Computed values

At the r²SCAN level, an O atom (bonded to 1 In and 2 Zn; 2.82 Å from the defect) at interstitial H (charge +1; as a hydroxyl; nearest metals Ga at 2.4 Å, Zn at 2.5 Å, Ga at 2.8 Å, Zn at 2.9 Å and Ga at 3.1 Å) in amorphous In-Ga-Zn oxide (In:Ga:Zn = 3:2:1) (remark: not checked against measurements; a learned potential made the glass; without the cell's charged background, about 0.2 eV higher per unit of positive charge; with the core hole its sign may differ) shows an initial-state O 1s core-level shift (CLS) from the mean O binding energy in the defect-free film of -0.33 eV and an initial-state chemical shift of the O 1s XPS binding energy from the same atom's defect-free value of 0.29 eV.
At the r²SCAN level, an O atom (bonded to 2 Ga; 1.59 Å from the defect) at interstitial H (charge +1; as a hydroxyl; nearest metals Ga at 2.5 Å, In at 2.6 Å, Zn at 2.7 Å, In at 2.8 Å and Ga at 2.8 Å) in amorphous InGaZnO_x (In/Ga/Zn molar ratio 2/3/1) (remark: not checked against measurements; a learned potential made the glass; without the cell's charged background, about 0.2 eV higher per unit of positive charge; with the core hole its sign may differ) shows an initial-state O 1s core-level shift (CLS) from the mean O binding energy in the defect-free film of -0.28 eV and an initial-state chemical shift of the O 1s XPS binding energy from the same atom's defect-free value of 0.18 eV.